Simulation summary

hydroxylated α-Al2O3(0001), with 15.3 bridging OH per nm², band of the antisymmetric Hf-O stretch of O bonded to two Al and Hf (mixed with the skeletal bend at Al bonded to six O; one mode per cell) at the reacting site before the step O-H* + (O)2HfCl2* → (O)3HfCl* + HCl (earlier: HfCl4 binds at O-H and loses Cl as HCl, then the grafted group loses Cl as HCl to another O-H), 1.4 nm² cell / rev-vdW-DF2 / average interatomic distance in the bonds that stretch: 1.928 Å
α-cristobalite SiO2(101) with 4.9 single silanols per nm², band of the symmetric N-C stretch of CH3 bonded to N (mixed with the torsion of OH bonded to Si; Si-O stretch of OH bonded to Si; the lower in wavenumber of 2 such; one mode per cell) at the reacting site after the step O-H* + SiMe2(NMe2)2 → O-SiMe(NMe2)2* + CH4, 1.6 nm² cell / r2SCAN+rVV10 (remark: the product may have lower forms) / average interatomic distance in the bonds that stretch: 1.467 Å / Cartesian interatomic force constant along the bond: 19.0 eV/Å² / assigned motion's contribution to the vibrational band: 41 %
amorphous InGaZnO4 with a surface OH density of 6.9 nm⁻², band of the Ga-O stretch of OH bonded to Ga (one mode per cell) at the reacting site before the step O-H* + O-SiH2(NHtBu)* → (O)2SiH2* + tBuNH2 (earlier: SiH2(NHtBu)2 binds at O-H and loses NHtBu as tBuNH2), computational cell 1.2 nm² in area / DFT-PBEsol (remark: one small patch, and a learned potential made the glass) / average interatomic distance in the bonds that stretch: 1.828 Å
a-Si3N4 with NH2 and NH surface densities of 4.3 and 4.3 nm⁻², band of the antisymmetric N-H stretch of hydrogen-bonded NH2 bonded to Si (one mode per cell) at the reacting site after the step N-H* + HfCl4 → N-HfCl3* + HCl, computational cell 1.2 nm² in area / DFT-PBEsol (remark: one small patch, and a learned potential made the glass; the product may have lower forms) / average interatomic distance in the bonds that stretch: 1.021 Å
otherwise unpassivated Si(001)-2×1 surface, band of the symmetric Ge-Si stretch of SiH2 bonded to two Ge (one mode per cell) at the reacting site before the step SiH2* → SiH* + H* (bridging neighbouring atoms of two dimers in one row (Ge and Ge)), computational cell 2.4 nm² in area / DFT-PBEsol / average interatomic distance in the bonds that stretch: 2.444 Å
hydroxylated m-HfO2(001) surface at a bridging OH coverage of 7.6 nm⁻², band of the antisymmetric Hf-O stretch of OH bonded to two Hf (one mode per cell) at the reacting site after the step O-H* + O-MoO2Cl* → (O)2MoO2* + HCl (earlier: MoO2Cl2 binds at O-H and loses Cl as HCl), computational cell 1.1 nm² in area / DFT-PBEsol (remark: the product may have lower forms) / average interatomic distance in the bonds that stretch: 2.037 Å